Calculated properties

According to HSE06+D3, CF4 phase II (at p = 2 GPa) has a calculated density of 2.576 g cm⁻³, a nearest-neighbor distance averaged over all atoms of 1.324 Å, a min. C–1NN distance of 1.323 Å and a longest center-to-vertex distance in the C coordination polyhedron of 1.324 Å.